{"formula": "MgBiSbF₁₂", "sg": "P1", "case": "+3% biaxial strain in (001), no Poisson relaxation", "xc": "r2SCAN+rVV10", "strain energy per atom [meV atom⁻¹]": 5.000, "mean in-plane normal stress in the tension-positive convention [GPa]": 1.883}